Calculated properties

We ran r2SCAN on scheelite-type KOsO4 and found that its density is 4.79 g/cm3, its energy relative to competing phases is -33 meV per atom and its cohesion energy is 4.79 eV per atom. We ran r2SCAN on orthorhombic N1 Ti2 Zr1 (Cmmm) and found that its atomic volume is 15 A^3/atom.